Calculated properties

formula & symmetry & system & theory & remark & net spin moment [μ_B/atom] \\
\hline
Sc$_{3}$CoRh$_{2}$Pt$_{6}$ & C2/m & - & DFT-PBEsol & - & 0.15 \\
Ca$_{2}$RhF$_{8}$(001) & C2/m & 8.5 Å slab & hybrid DFT (HSE06) & - & 0.09 \\
CoAu$_{2}$AgIn(11-20) & P3m1 & 8.7 Å slab & DFT-PBEsol & - & 0.30 \\
TlNiO$_{3}$(100) & Pnma & 10.6 Å slab & hybrid DFT (HSE06) & - & 0.20 \\
TaRu$_{2}$Fe(110) & Fm-3m & 8.6 Å slab & vdW-DF2 & - & 0.98 \\
VNbO$_{4}$(001) & I4$_{1}$/a & 10.1 Å slab & DFT-PBEsol & - & 0.33 \\
Sc4FeCo3 & I4/mmm & (100) surface, 6.5 Å film & DFT (r2SCAN) & - & 0.40 \\
Co2Pt3Cu & P4/mmm & - & hybrid DFT (HSE06) & - & 0.90 \\
YZrAs & - & thin film exposing the (100) face, slab thickness of about 8 Å, indexed in the ordered cell, Y atoms nearest the surface replaced with Er & DFT-PBEsol & - & 0.36 \\
Ir2CoAl & P3m1 & (11-20) surface, 4.1 Å film & DFT (r2SCAN) & - & 0.57 \\
Mn2Ga2Si & P-3m1 & (10-10) surface, 10.4 Å film & r²SCAN+rVV10 & - & 1.07 \\
alpha-PbCl2-type MnF$_{2}$(010) & - & 10.5 Å slab & DFT (LDA) & not the ground state & 1.67 \\
Fe3Al & P63/mmc & (10-10) surface, 8.8 Å film & MGGAC & - & 1.97 \\
Al2 In1 Mn1 S8 Zn2 & C2/m & - & BLYP & - & 0.29 \\
NiAgCu2 & R-3m & (11-20) surface, 3.9 Å film & hybrid DFT (HSE06) & - & 0.23 \\
DyNiIn2 & Cmcm & - & LDA (VWN) & - & 1.20 \\
Zr2VS4Te2 & Cm & - & HSE06+D3(BJ) & - & 0.18 \\
NaMnCl$_{3}$(10-11) & R-3 & 10.8 Å slab & DFT (LDA) & - & 1.00 \\
FeNiSe$_{4}$ & C2/m & free-standing 2D crystal, 2 monolayers & HSEsol & - & 0.31 \\
CoCuC8N12 & Cmmm & - & HSEsol & not the ground state; doubtful & 0.00 \\
CoPt$_{3}$(100) & I4/mmm & 7.6 Å slab & WC & - & 0.73 \\
beta-FeB(001) & Pnma & 5.9 Å slab & DFT (LDA) & - & 0.86 \\
Cs$_{2}$Rh$_{2}$NiS$_{4}$ & - & thin film exposing the (110) face, slab thickness of about 8 Å, indexed in the ordered cell, S atoms nearest the surface replaced with Se & DFT (r2SCAN) & - & 0.18 \\
CePd2Si2 & - & (100) thin film, approximately 8 Å thick & DFT (r2SCAN) & - & 0.19 \\
Ti6Co5Cu & Immm & (001) surface, 12.5 Å film & DFT-PBEsol & - & 0.06 \\
YbVO$_{4}$(100) & I4$_{1}$/amd & 3.5 Å slab & hybrid DFT (HSE06) & - & 0.17 \\
HfVS$_{2}$Te$_{2}$ & P2/m & - & rev-vdW-DF2 & - & 0.20 \\
Hf$_{4}$Zr$_{4}$Ir$_{4}$CoNi$_{3}$ & P-43m & - & hybrid DFT (HSE06) & - & 0.10 \\
K$_{2}$CuO$_{2}$ & - & thin film exposing the (110) face, ~11 Å thick, indexed on the ordered crystal's axes & DFT (LDA) & doubtful: the run may have ended in a false, metastable or unconverged electronic or spin state & 0.00 \\
Ni$_{3}$Pt$_{5}$Pd$_{6}$Al$_{2}$ & C2 & - & hybrid DFT (HSE06) & doubtful & 0.31 \\
MnFePtNi3 & P4mm & - & DFT-PBEsol & - & 1.36 \\
EuCdSn & P6$_{3}$mc & - & hybrid DFT (HSE06) & - & 2.35 \\